| Formula | Symmetry | System | Theory | Remark | Result |
|---|---|---|---|---|---|
| rutile (titanium dioxide) | - | F at the O position neighboring Al at the Ti position (F_O–Al_Ti), charge -1, spin 1/2, about C1 symmetry, nucleus: Ti with 6 O at 1.92 to 2.00 Å, 3.57 Å from the atom with the most spin, mean of 2 alike | DFT-HSE06 | hardly checked against measurements for such a metal; much of the isotropic part may be the PAW potential's error; the orbital term is left out, and may be large | isotropic HFCC of titanium-47 -2.48 MHz |
| single Pb atom adsorbed on monolayer MoTe₂ | - | - | rev-vdW-DF2 | the same calculation in r2SCAN+rVV10 missed its lab check on barriers | minimum activation energy for surface diffusion by hopping 0.089 eV |
| elementary step HCHO* → CH₂* + O* on PF₃-covered Ru(0001) with 2.9 preadsorbed PF₃ per nm² | - | A = 1.02 nm² | optB88-vdW//rev-vdW-DF2 | not checked against measurements | energy of reaction with all species adsorbed separately -0.95 eV |
| the reaction COH* → CO* + H* on Al/Ru-terminated RuAl(110) | - | - | harmonic transition-state theory on RPBE//rev-vdW-DF2 | - | base-10 logarithm of the forward reaction rate constant in s⁻¹ at 200 °C 5.0; base-10 logarithm of the forward reaction rate constant in s⁻¹ at 300 °C 6.4; base-10 logarithm of the forward reaction rate constant in s⁻¹ at 400 °C 7.5; lg(k_rev/s⁻¹) at 300 °C, site-normalised, unit coverages -5.5 |
| amorphous In-Ga oxide (In:Ga = 1:2) | - | O atom (bonded to 3 Ga at 1.82 to 1.95 Å), defect-free, quenched sample 7 | HSE06 on r2SCAN geometries | such values missed their lab check; a learned potential made the glass | nuclear quadrupole coupling constant C_Q of ¹⁷O 5.63 MHz |
| monoclinic zirconia | - | Y at the Zr position neighboring Ta at the Zr position (Y_Zr–Ta_Zr), ground-state configuration in each charge state | DFT-HSE06 | the supercell may bias an open shell's anisotropy; not checked against measurements | dE_f/dε_∥ ((001) biaxial strain, tension positive, charge state +1, E_F = E_VBM) -34 meV/%; ∂E_form/∂ε for [100] uniaxial loading with free lateral relaxation, tensile strain positive, charge +1, Fermi energy at the VBM -9 meV/% |
| clean CoSi₂(111) surface with Si–Co–Si trilayer termination | - | O atom (in Cl2MoO; bonded to Mo, and to Si and Co of the surface) of reacted MoOCl4 (split into Cl2MoO (on Co and Si), Cl (on Si) and Cl (on Co and Si)), at a coverage of 0.91/nm² | r2SCAN ΔSCF on r2SCAN+rVV10 geometries | its lab check passed, but had no case like this; other products may be lower | O 1s binding energy (referenced to the Fermi level, calibrated to one measured line) 530.50 eV |
| fluorite calcium fluoride | - | Y at the Ca position neighboring O at the F position (Y_Ca–O_F), ground-state configuration in each charge state | DFT-HSE06 | the supercell may bias an open shell's anisotropy; not checked against measurements | biaxial strain coefficient of the defect formation energy ((001) plane, tensile positive), lowest value over all orientations, charge state +1, Fermi energy at the valence-band edge -49 meV/%; biaxial strain coefficient of the defect formation energy ((001) plane, tensile positive), highest value over all orientations, charge state +1, Fermi energy at the valence-band edge 2 meV/%; strain derivative of the defect formation energy for uniaxial stress along [110] (tensile strain positive), charge state +1, E_F at the VBM, minimum over defect orientations -18 meV/%; formation energy change per unit tensile strain under [110] uniaxial stress, highest value over orientations, q = +1, E_F at the valence band maximum 0 meV/% |
| β-Ga2O3 | C2/m | C on O's site next to interstitial H, on the O site with 3 Ga neighbours at a mean 1.91 Å, net spin 1 μB at charge +2 and 0 μB at charge +1, in a metastable form at charge +1 | DFT-r2SCAN | it has rearranged away from the named sites; one charge is never the lowest (negative U); this method missed its lab check | charge-state transition level (+2/+1) referenced to the VBM 1.13 eV; charge-state transition level (+2/+1) under the CBM 1.89 eV |
| bare Pt(111) | - | surface Pt atom (bonded to 9 Pt, and to C of the adsorbate; 0.2 Å above the adsorbate-free surface's top heavy atom; one of 2 alike) beside reacted GaEt3 (split into C2H5Ga (on Pt) and 2 × C2H5 (on Pt)), coverage 0.94 per nm² | r2SCAN+rVV10 | other products may be lower | min. Pt-Pt bond distance 2.76 angstrom; longest Pt-Pt bond distance 2.95 angstrom; distance from surface Pt to the bonded C atom of the adsorbate 2.07 angstrom |
| gaseous SO(OH)2 | - | name: sulfurous acid | binary-encounter-Bethe (BEB) theory on G0W0 levels//ωB97X-D3(BJ) | not checked against measurements | Maxwellian electron-impact ionization rate coefficient at T_e = 2 eV 8.2e-17 m³/s; Maxwellian electron-impact ionization rate coefficient at T_e = 3 eV 8.8e-16 m³/s; Maxwellian electron-impact ionization rate coefficient at T_e = 5 eV 7.2e-15 m³/s; Maxwellian electron-impact ionization rate coefficient at T_e = 10 eV 4.5e-14 m³/s |
| a-InGaZnO (In:Ga:Zn = 2:1:3) | - | O atom (bonded to 4 In; 2.95 Å from the defect) at an O vacancy (charge 0; the missing O was bonded to 2 In and 2 Zn; nearest metals In at 1.3 Å, Zn at 2.1 Å, In at 2.4 Å, Zn at 3.1 Å and Zn at 3.1 Å) | DFT-r2SCAN | not checked against measurements; a learned potential made the glass; with the core hole its sign may differ | initial-state O 1s binding energy relative to the average for oxygen in the defect-free film 0.23 eV; initial-state O 1s core-level shift (CLS) from the same atom's binding energy in the pristine structure 0.07 eV |